Computed values

formula & system & functional & remark & result \\
\hline
O vacancy in amorphous In–Ga–Zn–O with a cation ratio In:Ga:Zn of 2:3:1 & N = 174 atoms, sample 8 & HISS + transition-state theory with r²SCAN prefactors & a learned potential made the glass; not checked against measurements; corrected for the glass's own relaxation & log D (base 10, D in cm²/s) at 100 °C with EF pinned at the CBM and trapping in the 0 charge state -24.0; log D (base 10, D in cm²/s) at 200 °C with EF pinned at the CBM and trapping in the 0 charge state -18.9; log D (base 10, D in cm²/s) at 300 °C with EF pinned at the CBM and trapping in the 0 charge state -15.5; log D (base 10, D in cm²/s) at 400 °C with EF pinned at the CBM and trapping in the 0 charge state -13.2 \\
interstitial H in amorphous Ga-Zn oxide (Ga:Zn = 2:1) & 168-atom sample no. 1 & HSE06 + transition-state theory with r²SCAN prefactors & a learned potential made the glass; the activation energy is too high, to judge by measurements & log₁₀(D / cm² s⁻¹) in charge state +1 at 100 °C -16.1; log₁₀(D / cm² s⁻¹) in charge state +1 at 200 °C -12.9 \\
hydrogen interstitial (H_i) in amorphous In-Zn oxide with In:Zn = 1:2 & mean over samples & HSE06 (relaxed in HSE06) + transition-state theory with r²SCAN prefactors & a learned potential made the glass; the activation energy is too high, to judge by measurements & log D (base 10, D in cm²/s) at 100 °C with EF pinned at the CBM and trapping in the -1 charge state -17.0; log D (base 10, D in cm²/s) at 200 °C with EF pinned at the CBM and trapping in the -1 charge state -13.7; log D (base 10, D in cm²/s) at 300 °C with EF pinned at the CBM and trapping in the -1 charge state -11.5; log D (base 10, D in cm²/s) at 400 °C with EF pinned at the CBM and trapping in the -1 charge state -9.9 \\
O vacancy in low-density a-InGaZnO4 (density 5.24 g/cm³) & N = 168 atoms, sample 6 & r²SCAN + transition-state theory & a learned potential made the glass; not checked against measurements; corrected for the glass's own relaxation & log D (base 10, D in cm²/s) at 100 °C with EF pinned at the CBM and trapping in the 0 charge state -23.7 \\
interstitial H in amorphous In-Ga-Zn oxide (In:Ga:Zn = 2:2:1) & 168-atom sample no. 7 & DD-PBE0 + transition-state theory with r²SCAN prefactors & a learned potential made the glass; the activation energy is too high, to judge by measurements & log₁₀(D / cm² s⁻¹) in charge state +1 at 100 °C -15.7; log₁₀(D / cm² s⁻¹) in charge state +1 at 200 °C -12.8; log₁₀(D / cm² s⁻¹) in charge state +1 at 300 °C -10.8; log₁₀(D / cm² s⁻¹) in charge state +1 at 400 °C -9.5 \\
interstitial H in amorphous In-Ga-Zn oxide (In:Ga:Zn = 10:1:1) & 177-atom sample no. 7 & HISS + transition-state theory with r²SCAN prefactors & a learned potential made the glass; the activation energy is too high, to judge by measurements & log₁₀(D / cm² s⁻¹) in charge state +1 at 100 °C -19.6; log₁₀(D / cm² s⁻¹) in charge state +1 at 200 °C -15.7; log₁₀(D / cm² s⁻¹) in charge state +1 at 300 °C -13.1; log₁₀(D / cm² s⁻¹) in charge state +1 at 400 °C -11.3 \\
interstitial hydrogen in amorphous indium gallium zinc oxide (In:Ga:Zn = 1:3:2) & N = 168 atoms, sample 1 & HSE06 + transition-state theory with r²SCAN prefactors & a learned potential made the glass; the activation energy is too high, to judge by measurements & log₁₀(D / cm² s⁻¹) in charge state +1 at 100 °C -19.1; log₁₀(D / cm² s⁻¹) in charge state +1 at 200 °C -15.4 \\
interstitial H in amorphous In-Ga-Mg oxide (In:Ga:Mg = 1:1:1) & 154-atom sample no. 1 & HISS + transition-state theory with r²SCAN prefactors & a learned potential made the glass; the activation energy is too high, to judge by measurements on In-Ga-Zn oxides; corrected for the glass's own relaxation & log₁₀(D / cm² s⁻¹) in charge state +1 at 100 °C -22.3; log₁₀(D / cm² s⁻¹) in charge state +1 at 200 °C -17.6; log₁₀(D / cm² s⁻¹) in charge state +1 at 300 °C -14.6; log₁₀(D / cm² s⁻¹) in charge state +1 at 400 °C -12.5 \\
interstitial H in amorphous In-W-Zn oxide (In:W:Zn = 3:1:2) & 155-atom sample no. 3 & HSE06 + transition-state theory with r²SCAN prefactors & a learned potential made the glass; the activation energy is too high, to judge by measurements on In-Ga-Zn oxides & log₁₀(D / cm² s⁻¹) in charge state +1 at 100 °C -18.3; log₁₀(D / cm² s⁻¹) in charge state +1 at 200 °C -14.6; log₁₀(D / cm² s⁻¹) in charge state +1 at 300 °C -12.3; log₁₀(D / cm² s⁻¹) in charge state +1 at 400 °C -10.7 \\
hydrogen interstitial (H_i) in amorphous In-Ga oxide with In:Ga = 1:2 & N = 180 atoms, sample 8 & HISS + transition-state theory with r²SCAN prefactors & a learned potential made the glass; the activation energy is too high, to judge by measurements & log₁₀(D / cm² s⁻¹) in charge state +1 at 100 °C -25.1; log₁₀(D / cm² s⁻¹) in charge state +1 at 200 °C -19.9; log₁₀(D / cm² s⁻¹) in charge state +1 at 300 °C -16.5; log₁₀(D / cm² s⁻¹) in charge state +1 at 400 °C -14.1 \\
O vacancy in amorphous In–Ga–Zn–O with a cation ratio In:Ga:Zn of 3:1:2 & N = 168 atoms, sample 3 & HISS + transition-state theory with r²SCAN prefactors & a learned potential made the glass; not checked against measurements; corrected for the glass's own relaxation & log D (base 10, D in cm²/s) at 100 °C with EF pinned at the CBM and trapping in the 0 charge state -22.1; log D (base 10, D in cm²/s) at 200 °C with EF pinned at the CBM and trapping in the 0 charge state -17.7; log D (base 10, D in cm²/s) at 300 °C with EF pinned at the CBM and trapping in the 0 charge state -14.8 \\
interstitial H in amorphous In2O3 & 180-atom sample no. 7 & DD-PBE0 + transition-state theory with r²SCAN prefactors & a learned potential made the glass; the activation energy is too high, to judge by measurements & log₁₀(D / cm² s⁻¹) in charge state +1 at 100 °C -17.1; log₁₀(D / cm² s⁻¹) in charge state +1 at 200 °C -14.0; log₁₀(D / cm² s⁻¹) in charge state +1 at 300 °C -11.9; log₁₀(D / cm² s⁻¹) in charge state +1 at 400 °C -10.5 \\
interstitial hydrogen in amorphous indium tin zinc oxide (In:Sn:Zn = 4:1:1) & N = 150 atoms, sample 3 & HSE06 + transition-state theory with r²SCAN prefactors & a learned potential made the glass; the activation energy is too high, to judge by measurements on In-Ga-Zn oxides & log₁₀(D / cm² s⁻¹) in charge state +1 at 100 °C -17.6; log₁₀(D / cm² s⁻¹) in charge state +1 at 200 °C -14.0; log₁₀(D / cm² s⁻¹) in charge state +1 at 300 °C -11.7; log₁₀(D / cm² s⁻¹) in charge state +1 at 400 °C -10.1 \\
V_O in amorphous Ga-Zn-O (Ga:Zn = 1:5 at. ratio) & mean over samples & HSE06 (relaxed in HSE06) + transition-state theory with r²SCAN prefactors & a learned potential made the glass; not checked against measurements & log D (base 10, D in cm²/s) at 100 °C with EF pinned at the CBM and trapping in the 0 charge state -25.0; log D (base 10, D in cm²/s) at 200 °C with EF pinned at the CBM and trapping in the 0 charge state -19.9 \\
O vacancy in amorphous In–Ga–Zn–O with a cation ratio In:Ga:Zn of 1:2:1 & N = 171 atoms, sample 3 & HSE06 + transition-state theory with r²SCAN prefactors & a learned potential made the glass; not checked against measurements; corrected for the glass's own relaxation & log₁₀(D / cm² s⁻¹) in charge state +2 at 100 °C -22.3 \\
hydrogen interstitial (H_i) in amorphous In-Ti oxide with In:Ti = 5:1 & N = 155 atoms, sample 1 & HSE06 + transition-state theory with r²SCAN prefactors & a learned potential made the glass; the activation energy is too high, to judge by measurements on In-Ga-Zn oxides; the highest saddle's energy is only estimated & log₁₀(D / cm² s⁻¹) in charge state +1 at 100 °C -18.9; log₁₀(D / cm² s⁻¹) in charge state +1 at 200 °C -15.1; log₁₀(D / cm² s⁻¹) in charge state +1 at 300 °C -12.6; log₁₀(D / cm² s⁻¹) in charge state +1 at 400 °C -10.9 \\